Computed values

PBEsol gives Co4Pt2Cu3Ni3 (Pmm2) (1 + 1 superlattice) a heat of formation of 0.04 eV per atom.
SCAN predicts that CaCoRuSiGe (P4mm) (1 + 1 superlattice) (remark: doubtful: it includes the strain energy of another functional's geometry) has a heat of formation of -0.56 eV per atom.
PBEsol gives tetragonal PtCo$_3$ (P4/mmm) a heat of formation of 0.00 eV per atom.
MS0 gives Ti2ZnN (R-3m) (remark: doubtful: it includes the strain energy of another functional's geometry) a heat of formation of -1.08 eV per atom.
PET-OMAD-S (machine-learned potential) gives rhombohedral HgCdSeS (R3m) (1/1 superlattice) a heat of formation of -0.28 eV per atom.
HSE06 gives Y3CdN (P4/mmm) (remark: doubtful: it includes the strain energy of another functional's geometry) a heat of formation of -0.79 eV per atom.
RPA@r²SCAN gives rhombohedral BiCs$_2$SbS$_4$ (R3m) (1/1 superlattice) a heat of formation of -0.88 eV per atom.
r2SCAN gives cubic Co$_4$NbTi (F-43m) (1/1 superlattice) a heat of formation of -0.14 eV per atom.
OFR2 predicts that Au2Ga (Pnma) (remark: doubtful: it includes the strain energy of another functional's geometry) has a heat of formation of -0.12 eV per atom.
PBEsol predicts that orthorhombic NiCoTa$_4$ (Cmme) (1/1 superlattice) has a heat of formation of -0.26 eV per atom.
AM05 gives IrRhGe2 (Pmc21) (1 + 1 superlattice) (remark: doubtful: it includes the strain energy of another functional's geometry) a heat of formation of -0.46 eV per atom.
LAK predicts that rhombohedral PbCsP (R3m) has a heat of formation of -0.40 eV per atom.
RPA@r²SCAN gives trigonal SnAg$_2$As$_2$ (P-3m1) a heat of formation of 0.13 eV per atom.
vdW-DF-cx predicts that Zr3Ta3AlIr (R32) (2 + 2 superlattice) (remark: doubtful: it includes the strain energy of another functional's geometry) has a heat of formation of -0.28 eV per atom.
LAK predicts that tetragonal Ti$_3$ScP$_2$ (I4mm) (remark: doubtful: it includes the strain energy of another functional's geometry) has a heat of formation of -1.06 eV per atom.
r2SCAN gives Lu2MnNi2 (Immm) a heat of formation of -0.39 eV per atom.
When AlAs (F-43m) is measured, the formation enthalpy is -120 kJ/mol. LDA gives B8 aluminium arsenide a heat of formation of -0.29 eV per atom.
r²SCAN+SOC gives orthorhombic MoVGe$_4$ (Cmme) (2/2 superlattice) a heat of formation of -0.09 eV per atom.
rSCAN predicts that tetragonal Al$_2$BeTe$_4$ (I-4) (remark: doubtful: it includes the strain energy of another functional's geometry) has a heat of formation of -0.54 eV per atom.
r2SCAN gives NbCoSi (F-43m) a heat of formation of -0.64 eV per atom.
PBEsol gives orthorhombic Pb$_3$Fe$_2$Mn$_4$Ge$_3$ (Pmmm) (1/1 superlattice) a heat of formation of 0.13 eV per atom.
mBEEF predicts that monoclinic BiPt$_2$CaSb (P2$_1$/m) (remark: doubtful: it includes the strain energy of another functional's geometry) has a heat of formation of -0.77 eV per atom.
PBEsol gives orthorhombic MnCrO$_4$ (Cmcm) (remark: not the ground state) a heat of formation of -1.75 eV per atom.
LDA gives tetragonal InTlCu$_2$Se$_4$ (I-4) (1/1 superlattice) (remark: doubtful: it includes the strain energy of another functional's geometry) a heat of formation of -0.29 eV per atom.
SevenNet-0 (machine-learned potential) predicts that orthorhombic Ni$_3$Ir (Imm2) has a heat of formation of 0.02 eV per atom.
HSE06 gives cubic Nb$_6$TeS (Pm-3) (1/1 superlattice) a heat of formation of -0.24 eV per atom.
LDA gives monoclinic AuAgP$_2$O$_4$ (Pm) (2/2 superlattice) (remark: doubtful: it relaxed to a cell whose proportions differ from the given one's by over 8%) a heat of formation of -1.32 eV per atom.
r2SCAN predicts that tetragonal PbIn$_2$ZnSr (I4mm) has a heat of formation of -0.35 eV per atom.
r²SCAN-L predicts that tetragonal Li$_2$RbTlTeSe (P4mm) (1/1 superlattice) (remark: doubtful: it includes the strain energy of another functional's geometry) has a heat of formation of -1.05 eV per atom.
r2SCAN gives orthorhombic Al$_2$In$_2$PNSb$_2$ (Pmm2) (1/1 superlattice) a heat of formation of -0.14 eV per atom.
r2SCAN gives tetragonal Rh$_2$LaSi$_2$N (I4/mmm) a heat of formation of -1.28 eV per atom.
rev-vdW-DF2 predicts that tetragonal Au$_2$WTaZr$_4$ (P4/mmm) (1/1 superlattice) has a heat of formation of -0.27 eV per atom.